Simulation summary

Crystal & Symmetry & Case & Theory & Result \\
\hline
GaInN4Sc2 & Pmmm & - & WC & computed smallest direct gap 0.297 eV \\
Pb7S5Te2 & C2/m & -0.75% uniaxial strain along [010] & DFT (PBEsol) & lattice constant a 14.27 Å; lattice constant b 4.256 Å; lattice constant c 12.84 Å; density 7.989 g/cm³; mean distance to the nearest neighbour 2.966 Å; shortest distance from S to its first shell of neighbours 2.916 Å \\